Computed values

Task: estimate the PBE result for Gd2YbMg2 (I4/mmm).
Answer: shear modulus 21 GPa and Young's modulus 51 GPa

Task: estimate the r2SCAN result for B2 ScRh (Pm-3m).
Answer: shear modulus 65 GPa and Young's modulus 171 GPa